Q: What does PBE0-D3(BJ) give for the gas-phase reaction Mo(NEtMe)6 + H2O → Mo(NEtMe)5(OH) + HNEtMe (remark: not checked against measurements)?
A: The reaction enthalpy at 298 K is -37.9 kJ/mol and the ΔS(298 K, 1 bar) for the reaction is 63 J/(mol K).

Q: What does r2SCAN give for an In atom (bonded to 5 O at 2.08 to 2.31 Å) in amorphous In-Ga oxide (In:Ga = 3:1) (defect-free, quenched sample 3) (remark: such values missed their lab check, which had only other elements; a learned potential made the glass)?
A: The quadrupole coupling constant C_Q of ¹¹⁵In is -307 MHz and the EFG tensor asymmetry is 0.24.

Q: What does r2SCAN+rVV10 give for the reaction Hf(acac)* + F* + Sn(acac)2(g) → Hf(acac)2* + SnF(acac)(g) at the added Hf atom (originally bonded to 6 F) on HfF4(100) surface with one added formula unit of HfF4 (1.52 nm² cell) (remark: not checked against measurements)?
A: The reaction energy ΔE for taking up the ligand is -0.79 eV.

Q: What does harmonic transition-state theory on r2SCAN+rVV10//rev-vdW-DF2 give for the reaction Ti(CH3)Cl3* + Al* → Ti(CH3)Cl2* + AlCl* on Al-terminated γ-TiAl(110) (remark: the same calculation in rev-vdW-DF2 missed its lab check on barriers; the slab's lower magnetic state isn't used)?
A: The log₁₀(k_1/s⁻¹), forward step, per site with θ = 1 for each adsorbed reactant, T = 200 °C is 10.0, the log₁₀(k_1/s⁻¹), forward step, per site with θ = 1 for each adsorbed reactant, T = 300 °C is 10.5 and the log₁₀(k_1/s⁻¹), forward step, per site with θ = 1 for each adsorbed reactant, T = 400 °C is 10.8.

Task: estimate the harmonic transition-state theory on RPBE//rev-vdW-DF2 result for the reaction H2O* + I* → HI* + OH* on Mo(110).
Answer: log₁₀(k_1/s⁻¹), forward step, per site with θ = 1 for each adsorbed reactant, T = 200 °C -1.9, log₁₀(k_1/s⁻¹), forward step, per site with θ = 1 for each adsorbed reactant, T = 300 °C 0.5, log₁₀(k_1/s⁻¹), forward step, per site with θ = 1 for each adsorbed reactant, T = 400 °C 2.2 and 300 °C reverse rate constant per site at unit coverages, log10(k/s⁻¹) 10.8

Task: estimate the RPBE//r2SCAN+rVV10 result for the removal of one surface atom as SiF4(g) on restructured bare (0001)-oriented beta-Si3N4 surface after exchanging 2.0 × 10¹⁴ N atoms/cm² for 3 F apiece (1.50 nm² cell) (remark: not checked against measurements; a rebuilt layer, which a real surface needn't reach; an upper bound).
Answer: energy cost of removal at the easiest site found, with any ligands abstracted from the surface 8.86 eV

Task: estimate the r2SCAN result for Cu(Ti) in anatase TiO2 (space group I4_1/amd, #141) (in its lowest form at each charge) (remark: the supercell may bias an open shell's anisotropy; not checked against measurements).
Answer: strain derivative of the defect formation energy, dE_f/dε, for biaxial tension in the (001) plane, q = -1, E_F at the VBM -60 meV/% and slope of defect formation energy vs. tensile strain, uniaxial stress along [100], charge -1, Fermi level at the valence band edge -24 meV/%

Q: What does scalar-relativistic CCSD(T) give for an isolated neutral Nb–Nb atom pair (lowest electronic state found, relative to the separate atoms) (remark: not checked against measurements)?
A: The interaction energy at a separation of 0.5 Å is 2469.5 eV, the interaction energy at a separation of 0.6 Å is 1374.2 eV, the interaction energy at a separation of 0.7 Å is 823.8 eV, the interaction energy at a separation of 0.8 Å is 504.6 eV, the interaction energy at a separation of 0.9 Å is 305.5 eV and the interaction energy at a separation of 1 Å is 183.1 eV.

Q: What does r2SCAN+rVV10 give for wurtzite AlN with 16.7% Gd on the cation sublattice ((0001) film at -2% biaxial strain, one quasi-random Al40Gd8N48 cell)?
A: The theoretical density is 4.638 g/cm^3, the effective polar phonon frequency for E ⊥ c is 608 cm⁻¹ and the effective polar optical phonon frequency parallel to the c axis is 545 cm⁻¹.

Task: estimate the HSE06 result for B(Li) in ferroelectric LiTaO3 (remark: the host's gap is unsure).
Answer: (2+/0) charge transition level above the VBM 4.96 eV and (2+/0) charge transition level below the CBM 0.52 eV

Q: What does PBEsol ΔSCF on r2SCAN+rVV10 geometries give for a C atom (bonded to 2 O and C, and to N of the surface) of intact adsorbed tBuCOOH on bare TiN(100) (coverage 0.86 per nm²) (remark: its lab check passed, but had no case like this; at best metastable, as a reacted form is lower; the hole is probably overscreened in this small cell)?
A: The C 1s binding energy (referenced to the Fermi level, calibrated to one measured line) is 288.44 eV.

Q: What does r2SCAN+rVV10 give for a single Re adatom on free-standing monolayer h-BN containing a B monovacancy with its 3 edge atoms substituted by O (remark: this method missed its lab check; a second code binds it more weakly)?
A: The binding energy at the most stable site, relative to the free atom (positive = bound) is 0.55 eV.

Q: What does PBEsol on HSE06 geometries give for interstitial Al in alpha-Al2O3 (space group R-3c) (charge -2, spin 1/2, about C3 symmetry, nucleus: Al with 6 O at 2.00 to 2.14 Å, 2.41 Å from the atom with the most spin) (remark: the state is in doubt; the isotropic part lacks core polarization)?
A: The ²⁷Al Fermi contact coupling A_iso is 79.0 MHz and the ²⁷Al anisotropic hyperfine constant b (A∥ = a + 2b) is 2.30 MHz.

Task: estimate the r2SCAN ΔSCF on HSE06 geometries result for an added F atom (bonded to 3 Al at 1.75 to 2.07 Å; 1.1 Å into the amorphous Al2O3 from the interface at the N face (000-1) of Al0.25Ga0.75N) at an O vacancy with added 2 F (charge 0; 1.2 Å into the amorphous Al2O3 from the interface at the N face (000-1) of Al0.25Ga0.75N) in a stack of Al0.25Ga0.75N(0001)–Al2O3 interface structure (remark: atoms' shifts narrowly missed their lab check; one small model of the interface; the glass has partly ordered).
Answer: binding energy E_b of fluorine 1s electrons from the top of the Al0.25Ga0.75N valence band, anchored to one experimental line 685.45 eV

Task: estimate the HSE06 on r2SCAN geometries result for an O atom (bonded to 3 Zn; 3.41 Å from the defect) at an O vacancy (charge 0; the missing O was bonded to 2 Ga and 2 Zn; nearest metals Ga at 1.4 Å, Ga at 1.6 Å, Zn at 2.1 Å, Zn at 2.5 Å and Zn at 3.3 Å) in amorphous mixed oxide of indium, gallium and zinc in the atomic proportions 1:3:6 (remark: such values missed their lab check; a learned potential made the glass).
Answer: ¹⁷O quadrupolar coupling constant C_Q 4.56 MHz

Q: What does r2SCAN with spin–orbit coupling + Boltzmann transport with a constant relaxation time give for Hg3 Tl1 (space group Pm-3m, #221) (r2SCAN structure) (remark: the same calculation in r2SCAN missed its lab check on Hall coefficients for a constant mean free path)?
A: The low-field Hall coefficient R_0 at T = 295 K is -4.47 ×10⁻¹⁰ m³/C.

Task: estimate the r2SCAN+rVV10 in VASP result for SiMe3(NHSiMe3) adsorbed on Si(100)-(2×1), with one OH and one H on each dimer, and every OH on the same side of the row (coverage 0.85 per nm², intact) (remark: not checked against measurements).
Answer: ΔE_ads (negative means binding) -0.89 eV

Task: estimate the r2SCAN result for a vacancy of Ge next to interstitial H in diamond-cubic Ge (space group Fd-3m) (net spin 1 μB at charge -2 and 0 μB at charge -3) (remark: less sure for a partly filled level; one charge would lose its carrier to a band; depends on the cell's size).
Answer: mass-weighted lattice relaxation ΔQ between the -2 and -3 charge states 1.31 amu^½ Å and maximum atomic displacement between charge states -2 and -3 0.05 angstrom

Task: estimate the HSE06 ΔSCF on r2SCAN geometries result for an O atom (neighbours Ga at 1.80 Å (which has 4 O), Ga at 1.90 Å (4 O), Zn at 2.01 Å (5 O); 3.42 Å from the defect) at an O vacancy holding two H (charge 0; as two H on metals; the missing O was bonded to 4 In; nearest metals In at 2.1 Å, In at 2.3 Å, In at 2.3 Å, In at 2.5 Å and Zn at 3.5 Å) in reduced-density amorphous InGaZnO4 (ρ = 5.53 g cm⁻³) (remark: not checked against measurements; a learned potential made the glass; the structure isn't a minimum in HSE06).
Answer: O 1s core-level shift (CLS) from the mean O binding energy in the pristine film -0.08 eV

Q: What does r2SCAN on r2SCAN+rVV10 geometries give for a vacancy of O at the 180° domain wall on (010) in polar orthorhombic (Pca21) HfO2 (with the tetragonal pattern reversed and the polar layers in register, which is locally Pbca, charge +1, defect at (0.25, 0.25, 0.25) of the non-polar parent's cell, 4-fold O site, one defect per 53 Å² of wall, wall moving with oxygen crossing the cation plane) (remark: not checked against measurements)?
A: The DW migration barrier, defect-free, same wall area is 0.856 eV.

Task: estimate the r2SCAN ΔSCF on r2SCAN+rVV10 geometries result for a surface Al atom (bonded to 6 Ni and 4 Al, and to O of the adsorbate; level with the adsorbate-free surface's top heavy atom; one of 2 alike) beside intact adsorbed OH on clean (110) surface of NiAl (coverage 1.08 per nm²) (remark: its lab check passed, but had no case like this).
Answer: Al 2p3/2 core-level shift with respect to the substrate line 0.49 eV, initial-state contribution to the Al 2p3/2 core-level shift relative to the substrate peak 0.62 eV and relaxation contribution to the Al 2p3/2 chemical shift with respect to the substrate peak -0.13 eV

Q: What does LAK on r2SCAN geometries give for Ce-substituted InGaZnO4 (R3m, 25% of the In sublattice, 3.1×10²¹ cm⁻³) (crystal with Ga and Zn in separate layers, periodic array of neutral dopants, at the undoped r2SCAN lattice, no spin-orbit coupling) (remark: the same calculation in HSE06 missed its lab check; dopant states pin the Fermi level, so the carrier count is an estimate)?
A: The absorption-edge blueshift of the pristine host in the rigid-band approximation (RBA) at equivalent electron doping is 0.654 eV, the optical mass for the same number of electrons added to the frozen bands of the undoped host is 0.340 m_e and the unscreened ħω_p (undoped host, rigid bands, same electron concentration) is 1.22 eV.

Task: estimate the r2SCAN result for a Zn atom (bonded to 3 O; 3.80 Å from the defect) at an O vacancy holding one H (charge +1; as H on metal; the missing O was bonded to 1 In, 1 Ga and 1 Zn; nearest metals Ga at 1.8 Å, In at 2.3 Å, Zn at 2.6 Å, Ga at 3.3 Å and Zn at 3.5 Å) in amorphous mixed oxide of indium, gallium and zinc in the atomic proportions 2:1:1 (remark: not checked against measurements; a learned potential made the glass; without the cell's charged background, about 0.2 eV higher per unit of positive charge; with the core hole its sign may differ).
Answer: initial-state Zn 1s core-level binding energy shift relative to the Zn average in the defect-free film 0.54 eV and initial-state Zn 1s core-level shift (CLS) from the same atom's binding energy in the pristine structure 0.08 eV

Q: What does r2SCAN+rVV10 give for perovskite SrHfO3 with 2 La for Sr and 1 Sr vacancy in 8 formula units (lowest arrangement found, stress-free, space group Pm, pseudocubic axes a ≤ b ≤ c) (remark: not checked against measurements; includes local shifts around the defects)?
A: The average polar shift of Hf in the a direction is 0.000 angstrom, the polar displacement parallel to b averaged over hafnium sites is 0.007 angstrom, the average Hf polar off-centering along c is 0.010 angstrom and the ionic polarization calculated from formal charges is 2.9 μC/cm2.

Q: What does TASK on r2SCAN+rVV10 geometries give for a shorted ferroelectric capacitor with P4mm BaTiO3(001) meeting the terminal Ru plane of RuAl(001) at both interfaces (17 cation planes thick, ending in BaO, CsCl-type RuAl strained to fit the film, abrupt single-domain model) (remark: the same calculation in HSE06 missed its lab check; the electrode is strained by up to 5.9%; carriers spilled into the film in r2SCAN+rVV10, so barriers and fields reflect a pinned band edge, not the interface)?
A: The electron barrier height for polarization directed away from the interface is 0.06 eV, the n-type Schottky barrier with polarisation pointing towards the interface is -0.17 eV, the p-type SBH (polarization away from the interface) is 2.56 eV and the p-type Schottky barrier with polarisation pointing towards the interface is 2.78 eV.

Q: What does PBEsol on r2SCAN geometries give for Ru(i) in W (space group Pm-3n, #223) (remark: not checked against measurements)?
A: The solution energy of Ru relative to bulk Ru is 6.79 eV.

Q: What does r2SCAN give for vacancy-mediated migration of Au in Si3 Ti5 (space group P6_3/mcm, #193) (on Ti's site, paired with a vacancy of Ti)?
A: The local magnetic moment on Au in the transition state is 0.0 Bohr magnetons, the relaxation volume at the saddle point is 3.9 Å3, the nearest gold-silicon distance at the transition state is 2.55 angstrom and the nearest gold-titanium distance at the transition state is 2.81 angstrom.

Q: What does r2SCAN on r2SCAN+rVV10 geometries give for a C atom (in C10H18HfNO; bonded to 3 H and C; one of 2 alike) of the adsorbed product of the step O-Hf(C5H5)(NMe2)2* + iPrOH → O-Hf(C5H5)(NMe2)(OiPr)* + HNMe2 (earlier: HfCp(NMe2)3 binds at O-H and loses NMe2 as HNMe2) on hydroxylated α-cristobalite SiO2(101) (single silanols, 4.9 OH/nm²) (coverage 0.61 per nm²) (remark: the product may have lower forms)?
A: The ground-state Bader charge of C is 0.02 e, the QTAIM charge of C in the presence of the core hole, including the hole's charge is -1.12 e, the Bader electrons gained by the adsorbate upon core-hole creation (overestimates the charge transfer) is 0.06 and the range (max − min) of C 1s shifts over like atoms in the initial-state approximation is 0.25 eV.

Q: What does HSE06 (partly with r2SCAN force constants) + T-matrix and Boltzmann transport give for C on Ga's site in zinc-blende GaSb (space group F-43m) (charge +1, no free-carrier scattering, 1e20 defects/cm³) (remark: the same calculation in r2SCAN missed its lab check on dopants that give free carriers; the defect's scattering is probably a little low)?
A: The lattice thermal conductivity at 300 K with a boundary scattering length of 20 nm is 3.82 W/m-K, the lattice thermal conductivity at 300 K with a boundary scattering length of 100 nm is 8.25 W/m-K and the lattice thermal conductivity at 300 K with a boundary scattering length of 1000 nm is 17.4 W/m-K.

Task: estimate the LAK on r2SCAN geometries result for an O atom (neighbours Zn at 1.97 Å (which has 4 O), In at 2.17 Å (6 O), In at 2.18 Å (6 O), In at 2.25 Å (6 O); 2.49 Å from the defect) with the most spin in its sphere at interstitial H (charge 0; as H on metal; nearest metals Zn at 1.7 Å, In at 1.9 Å, In at 3.4 Å, In at 3.5 Å and Zn at 3.6 Å) in amorphous In-Ga-Zn oxide (In:Ga:Zn = 3:1:1) (remark: a learned potential made the glass; the structure isn't a minimum in HSE06; this form is never the stable one in HSE06).
Answer: spin-up minus spin-down s-electron count in the atomic PAW sphere 0.006 electrons and n_p↑ − n_p↓ within the atomic PAW sphere 0.204 electrons

Task: estimate the binary-encounter-Bethe (BEB) theory on Hartree-Fock orbitals with an ωB97M-V threshold result for gaseous CuCp (name: (cyclopentadienyl)copper) (remark: not checked against measurements; Hartree-Fock's electronic state may differ from DFT's).
Answer: total electron impact ionisation cross-section at 8 eV 0.126 Å², total electron impact ionisation cross-section at 10 eV 0.941 Å², total electron impact ionisation cross-section at 12 eV 1.68 Å², total electron impact ionisation cross-section at 15 eV 2.82 Å², total electron impact ionisation cross-section at 20 eV 5.09 Å² and total electron impact ionisation cross-section at 30 eV 8.71 Å²

Q: What does rev-vdW-DF2 give for CH2NH2 on Co/Si-terminated CoSi(100)?
A: The minimum adsorbate–surface C–Si distance is 1.95 angstrom, the minimum adsorbate–surface N–Co distance is 2.02 angstrom, the d(C–H) in the adsorbate is 1.10 angstrom, the d(C–N) in the adsorbate is 1.50 angstrom and the d(N–H) in the adsorbate is 1.02 angstrom.